## NaLiSr4BiAsTe2 (space group Pmmn)
r²SCAN+rVV10 results
bulk elastic modulus: 35 GPa

## BaCuP (space group P6_3/mmc)
DFT (r2SCAN) results
bulk elastic modulus: 63 GPa

## Ge3SbAs2 (space group C2/m)
r²SCAN+rVV10 results
bulk elastic modulus: 31 GPa

## Cu2ZnSiS4 (space group Pmn21)
DFT (r2SCAN) results
bulk elastic modulus: 87 GPa

## V6CrHg2 (space group I4/mmm)
DFT (r2SCAN) results
bulk elastic modulus: 111 GPa

## Zr19Te36 (space group P-3m1)
DFT (r2SCAN) results
bulk elastic modulus: 34 GPa

## 2H-LiNbSe2 (space group P6_3/mmc)
r²SCAN+rVV10 results
bulk elastic modulus: 75 GPa

## aluminum (space group I-43m)
DFT (r2SCAN) results
bulk elastic modulus: 85 GPa
lab value: Al (Fm-3m): bulk modulus 77 GPa (approximate value)

## Nb3VO10 (space group P-4)
DFT (r2SCAN) results
bulk elastic modulus: 42 GPa

## MgAl4GeN6 (space group P2_1)
DFT (r2SCAN) results
bulk elastic modulus: 195 GPa

## LiYGe (space group F-43m)
DFT (r2SCAN) results
bulk elastic modulus: 51 GPa

## Sc7HfAg4Ga4 (space group P-43m)
DFT (r2SCAN) results
bulk elastic modulus: 94 GPa

## Ba3Ni2O6 (space group I4/mmm)
DFT (r2SCAN) results
bulk elastic modulus: 104 GPa

## ThNiRhAl2 (space group P4/nmm)
DFT (LDA) results
bulk elastic modulus: 142 GPa

## Mn4Rh3Te4 (space group P-43m)
DFT (r2SCAN) results
bulk elastic modulus: 90 GPa

## Tl3YF6 (space group P2_1/c)
DFT (r2SCAN) results
bulk elastic modulus: 32 GPa